At the r²SCAN+D3(BJ) level, a Bi substitutional on S (Bi(S)) (next to 3 Ga) in Ga7AlSe6S2 (P3m1) (1 out of 6) shows an a of 3.749 Å, a unit-cell edge length c of 31.76 Å, an average bond length at the dopant site (3 nearest neighbors) of 2.642 Å and a change in average atomic volume of 1.635 %. According to PBEsol, BaMn2Al9 (P6/mmm) has an a of 8.083 Å and a unit-cell edge length c of 3.871 Å. At the PBEsol level, Cr substituting for Ta in L12 TaRh3 (Pm-3m) (1 in 8) shows an a of 3.833 Å, an average bond length at the dopant site (12 nearest neighbors) of 2.667 Å and a change in average atomic volume of -0.992 %. At the r2SCAN level, a Fe substitutional on Ru (Fe(Ru)) in WRuNi2 (I-4m2) (1 out of 8) shows an a of 3.689 Å, a unit-cell edge length c of 7.345 Å, an average bond length at the dopant site (12 nearest neighbors) of 2.579 Å and a change in average atomic volume of -0.471 %. At the r2SCAN level, a Ge substitutional on Si (Ge(Si)) (next to 8 Mo and 2 Si) in tetragonal pentamolybdenum trisilicide (1 out of 18) shows an a of 9.654 Å, a unit-cell edge length c of 4.899 Å, an average bond length at the dopant site (10 nearest neighbors) of 2.594 Å and a change in average atomic volume of 0.363 %. According to r2SCAN, a sheet of CuBiSeTe has an a of 4.238 Å and a geometric thickness (center to center of the outermost atoms) of 10.94 Å. At the r2SCAN level, Ti2CrCo (Fm-3m) (remark: doubtful) shows an a of 6.023 Å. According to PBEsol, an In substitutional on Au (In(Au)) in Pd2Au2Bi (P4/mbm) (1 out of 12) has an a of 7.308 Å, a unit-cell edge length c of 3.445 Å, an average bond length at the dopant site (6 nearest neighbors) of 2.689 Å and a change in average atomic volume of 0.462 %. At the r2SCAN level, a Cd substitutional on Zn (Cd(Zn)) in Mg2ScZn (P4mm) (1 out of 8) shows an a of 3.195 Å, a unit-cell edge length c of 8.080 Å, an average bond length at the dopant site (12 nearest neighbors) of 3.010 Å and a change in average atomic volume of 1.145 %. According to r2SCAN, HgZn2S2Se (R3m) has an a of 3.954 Å and a unit-cell edge length c of 29.97 Å. According to r2SCAN, a Be substitutional on As (Be(As)) in Cu3AsS4 (P-43m) (1 out of 4) has an a of 5.217 Å, an average bond length at the dopant site (4 nearest neighbors) of 2.137 Å and a change in average atomic volume of -2.370 %. At the HSE06 level, Te substituting for Br in a sheet of Sr2SeBr2 (1 in 14) shows an a of 4.533 Å, a geometric thickness (center to center of the outermost atoms) of 6.908 Å, an average bond length at the dopant site (3 nearest neighbors) of 3.249 Å and a relative variation of the area per atom of 1.082 %. According to r2SCAN, a Hf substitutional on Cu (Hf(Cu)) in triclinic cupric tungstate (1 out of 4) (remark: not the ground state) has an a of 4.751 Å, a lattice constant b of 4.933 Å, a unit-cell edge length c of 5.810 Å, an average bond length at the dopant site (4 nearest neighbors) of 2.044 Å and a change in average atomic volume of 1.990 %. According to r2SCAN, an Al substitutional on Zn (Al(Zn)) in BaPtZn (P6_3/mmc) (doped with 6.25% aluminum) has an a of 4.420 Å, a unit-cell edge length c of 18.56 Å, an average bond length at the dopant site (3 nearest neighbors) of 2.471 Å and a change in average atomic volume of 0.395 %. At the r2SCAN level, a Bi substitutional on Ti (Bi(Ti)) in TiAu4 (C2/m) (1 out of 6) shows an a of 9.323 Å, a lattice constant b of 4.008 Å, a unit-cell edge length c of 6.612 Å, an average bond length at the dopant site (12 nearest neighbors) of 3.002 Å and a change in average atomic volume of 2.817 %. According to HSE06, a Mn substitutional on Cu (Mn(Cu)) in delafossite YCuO2 (R-3m) (1 out of 7) has an a of 3.529 Å, a unit-cell edge length c of 17.14 Å, an average bond length at the dopant site (2 nearest neighbors) of 1.859 Å and a change in average atomic volume of 0.505 %. According to r2SCAN, a Nb substitutional on Ta (Nb(Ta)) in TiTaGe (I4/mmm) (1 out of 10) has an a of 3.792 Å, a unit-cell edge length c of 14.20 Å, an average bond length at the dopant site (12 nearest neighbors) of 2.856 Å and a change in average atomic volume of -0.029 %. According to PBEsol, a (001) film of Mn4GeS8 (about 14 Å thick (on the ordered crystal's own axes)) has an a of 6.573 Å, an average nearest-neighbour interatomic distance of 2.212 Å and a geometric thickness (center to center of the outermost atoms) of 11.93 Å. According to r²SCAN+D3(BJ), Hf4ZrS9Se (P3m1) has an a of 3.650 Å and a unit-cell edge length c of 29.52 Å. According to r2SCAN, AsNO (Cc) has an a of 7.246 Å, a lattice constant b of 7.069 Å, a unit-cell edge length c of 4.888 Å, a crystal density of 3.882 g/cc, an average nearest-neighbour interatomic distance of 1.742 Å and a mean bond length at the As site for 4-fold coordination of 1.751 Å. According to r2SCAN, a Sb substitutional on Bi (Sb(Bi)) in BaInBi4 (F-43m) (doped with 6.25% antimony) (remark: doubtful: the cells may differ in a second way, such as a distortion that only some of them made, so their differences needn't come from the stated change) has an a of 9.483 Å, an average bond length at the dopant site (6 nearest neighbors) of 3.204 Å and a change in average atomic volume of 0.364 %. According to r2SCAN, γ'-molybdenum monocarbide (P6_3/mmc) has an a of 2.916 Å and a unit-cell edge length c of 11.36 Å. Experiment gives it a = 2.93, c = 10.97 Å (γ' (Bi)). At the PBEsol level, TaNb2Co9 (R-3m) shows an a of 5.092 Å, a unit-cell edge length c of 18.50 Å, a crystal density of 10.76 g/cc, an average nearest-neighbour interatomic distance of 2.459 Å and a minimum distance between any two atoms of 2.403 Å. According to r2SCAN, Sc5GeTe5 (P-1) has an a of 5.811 Å, a lattice constant b of 7.113 Å and a unit-cell edge length c of 8.187 Å.